At the r2SCAN level, BiTaO4 [Pnna] shows an E_f of -2.43 eV atom⁻¹.

At the r2SCAN level, Cs2GeSe4 [C2/m, no. 12] shows an E_f of -0.94 eV atom⁻¹.

At the r2SCAN level, RhBa2H5 [Pmn2_1, no. 31] shows an E_f of -0.64 eV atom⁻¹.

At the r²SCAN+U level, CrSr2O4Cl [Pbcm, no. 57] shows an E_f of -2.75 eV atom⁻¹.

According to r²SCAN+rVV10, EuLuO4H2 [P2_1/m, no. 11] has an E_f of -2.67 eV atom⁻¹.

According to PBE, Be3TaB2 [P6/mmm, no. 191] has an E_f of -0.13 eV atom⁻¹.

At the r²SCAN+rVV10 level, RhLaAs [I4_1md, no. 109] shows an E_f of -1.28 eV atom⁻¹.

According to HSE06, potassium thioantimonate [I-43m, no. 217] has an E_f of -0.98 eV atom⁻¹.

At the r2SCAN level, BaFeI4 [P21/m] shows an E_f of -1.15 eV atom⁻¹.

At the r2SCAN level, Al4Th3 [Immm, no. 71] shows an E_f of -0.42 eV atom⁻¹.

According to PBE, MoV5Si2 [P4_2/nnm, no. 134] has an E_f of -0.47 eV atom⁻¹.

At the r²SCAN+U level, CrNaF4 [P2_1/c, no. 14] shows an E_f of -3.06 eV atom⁻¹.